DFT results

| Crystal | Symmetry | Method | Result |
|---|---|---|---|
| K2AuAsS4 | P21/m | r²SCAN+rVV10 | second-order elastic constant C44 9.6 GPa; second-order elastic constant C55 9.3 GPa; second-order elastic constant C66 3.9 GPa; second-order elastic constant C15 -0.2 GPa; second-order elastic constant C25 2.0 GPa; second-order elastic constant C35 10.5 GPa |
| C3H9Cl3MnN2O2 | Pca21 | r²SCAN+U+rVV10 | second-order elastic constant C11 31.3 GPa; second-order elastic constant C12 13.2 GPa; second-order elastic constant C13 12.4 GPa; second-order elastic constant C22 31.1 GPa; second-order elastic constant C23 12.9 GPa; second-order elastic constant C33 40.2 GPa |
| SrYNi2Ge4 | Amm2 | r2SCAN | second-order elastic constant C44 50.4 GPa; second-order elastic constant C55 63.9 GPa; second-order elastic constant C66 45.9 GPa |
| intermetallic La3Mg2Cu4 | C2/m | r2SCAN | second-order elastic constant C11 56.0 GPa; second-order elastic constant C12 53.0 GPa; second-order elastic constant C13 36.4 GPa; second-order elastic constant C22 82.9 GPa; second-order elastic constant C23 49.6 GPa; second-order elastic constant C33 68.4 GPa |
| TiNbC2 (titanium niobium carbide) | R-3m | r2SCAN | second-order elastic constant C11 567 GPa; second-order elastic constant C12 140 GPa; second-order elastic constant C13 158 GPa; second-order elastic constant C33 538 GPa; second-order elastic constant C44 220 GPa; second-order elastic constant C14 20.5 GPa |
| Sr6PN2F3 | C2/m | r2SCAN | second-order elastic constant C44 8.1 GPa; second-order elastic constant C55 18.2 GPa; second-order elastic constant C66 28.4 GPa; second-order elastic constant C15 -8.2 GPa; second-order elastic constant C25 -14.6 GPa; second-order elastic constant C35 -19.5 GPa |
| Sr2ScMoO6 (strontium scandium molybdenum oxide) | P21/c | r²SCAN+U | second-order elastic constant C46 6.7 GPa |
| intermetallic Mg2ZrFeRh4 | P4/mmm | r2SCAN | second-order elastic constant C11 275 GPa; second-order elastic constant C12 105 GPa; second-order elastic constant C13 118 GPa; second-order elastic constant C33 268 GPa; second-order elastic constant C44 87.5 GPa; second-order elastic constant C66 77.7 GPa |
| In2Te5(II) | C2/c | r²SCAN+rVV10 | second-order elastic constant C44 10.6 GPa; second-order elastic constant C55 9.5 GPa; second-order elastic constant C66 12.8 GPa; second-order elastic constant C15 1.2 GPa; second-order elastic constant C25 -0.2 GPa; second-order elastic constant C35 0.0 GPa |
| Al2SnOCl6 | P21/c | r²SCAN+rVV10 | second-order elastic constant C44 3.0 GPa; second-order elastic constant C55 7.4 GPa; second-order elastic constant C66 6.4 GPa; second-order elastic constant C15 1.6 GPa; second-order elastic constant C25 0.2 GPa; second-order elastic constant C35 -1.4 GPa |
| SrMg2CrN4 (strontium magnesium chromium nitride) | Pmn21 | r2SCAN | second-order elastic constant C11 184 GPa; second-order elastic constant C12 114 GPa; second-order elastic constant C13 94.3 GPa; second-order elastic constant C22 138 GPa; second-order elastic constant C23 50.0 GPa; second-order elastic constant C33 206 GPa |
| ZnCoIrO6 | P-31c | r²SCAN+U | second-order elastic constant C11 313 GPa; second-order elastic constant C12 140 GPa; second-order elastic constant C13 101 GPa; second-order elastic constant C33 177 GPa; second-order elastic constant C44 58.6 GPa; second-order elastic constant C15 -18.5 GPa |